Simulation summary

At the the Boltzmann equation for a metal (r²SCAN, scaled by Ziman's formula, with PBEsol's spin-orbit correction) level, HfTaZnGa4Ge (space group P2) (spin-orbit: if heavy) shows a phonon-limited resistivity at 77 K by Ziman's formula in r2SCAN, with any correction for spin-orbit coupling of 2.88 μΩ cm.

At the the Boltzmann equation for a metal (r²SCAN, scaled by Ziman's formula, with PBEsol's spin-orbit correction) level, A15 Ta3Sb (spin-orbit: if heavy) shows a phonon-limited resistivity at 77 K by Ziman's formula in r2SCAN, with any correction for spin-orbit coupling of 17.23 μΩ cm.

According to the Boltzmann equation for a metal (r²SCAN, scaled by Ziman's formula, with PBEsol's spin-orbit correction), ScHfN2 (space group R-3m) (spin-orbit: if heavy) has a phonon-limited resistivity at 77 K by Ziman's formula in r2SCAN, with any correction for spin-orbit coupling of 0.76 μΩ cm.

At the the Boltzmann equation for a metal (r²SCAN, scaled by Ziman's formula, with PBEsol's spin-orbit correction) level, LiCu2Sn (space group P63/mmc) (spin-orbit: if heavy) shows a phonon-limited resistivity at 77 K by Ziman's formula in r2SCAN, with any correction for spin-orbit coupling of 1.29 μΩ cm.

According to the Boltzmann equation for a metal (r²SCAN, scaled by Ziman's formula, with PBEsol's spin-orbit correction), Hf2AlSi2 (space group Immm) has a phonon-limited resistivity at 77 K by Ziman's formula in r2SCAN, with any correction for spin-orbit coupling of 3.55 μΩ cm.

At the the Boltzmann equation for a metal (r²SCAN, scaled by Ziman's formula, with PBEsol's spin-orbit correction) level, Hf3Ta2CuSn3 (space group P63/mcm) (spin-orbit: if heavy) shows a phonon-limited resistivity at 77 K by Ziman's formula in r2SCAN, with any correction for spin-orbit coupling of 21.95 μΩ cm.

According to the Boltzmann equation for a metal (r²SCAN, scaled by Ziman's formula, with PBEsol's spin-orbit correction), Hf3C2Te (space group P63/mmc) (spin-orbit: if heavy) has a phonon-limited resistivity at 77 K by Ziman's formula in r2SCAN, with any correction for spin-orbit coupling of 2.75 μΩ cm.

According to the Boltzmann equation for a metal (r²SCAN, scaled by Ziman's formula, with PBEsol's spin-orbit correction), Ta2VRe2 (space group I4/mmm) (spin-orbit: if heavy) has a phonon-limited resistivity at 77 K by Ziman's formula in r2SCAN, with any correction for spin-orbit coupling of 0.74 μΩ cm.

According to the Boltzmann equation for a metal (r²SCAN, scaled by Ziman's formula, with PBEsol's spin-orbit correction), Ti3SnO (space group Cmcm) has a phonon-limited resistivity at 77 K by Ziman's formula in r2SCAN, with any correction for spin-orbit coupling of 11.72 μΩ cm.

At the the Boltzmann equation for a metal (r²SCAN, scaled by Ziman's formula, with PBEsol's spin-orbit correction) level, TaMn (space group Pm-3m) (spin-orbit: if heavy) shows a phonon-limited resistivity at 77 K by Ziman's formula in r2SCAN, with any correction for spin-orbit coupling of 0.54 μΩ cm.

According to the Boltzmann equation for a metal (r²SCAN, scaled by Ziman's formula, with PBEsol's spin-orbit correction), Cu3GaTe4 (space group I-42m) (spin-orbit: if heavy) has a phonon-limited resistivity at 77 K by Ziman's formula in r2SCAN, with any correction for spin-orbit coupling of 5.55 μΩ cm.

According to the Boltzmann equation for a metal (r²SCAN, scaled by Ziman's formula, with PBEsol's spin-orbit correction), Sc2IrPt (space group P4/mmm) (spin-orbit: if heavy) has a phonon-limited resistivity at 77 K by Ziman's formula in r2SCAN, with any correction for spin-orbit coupling of 2.73 μΩ cm.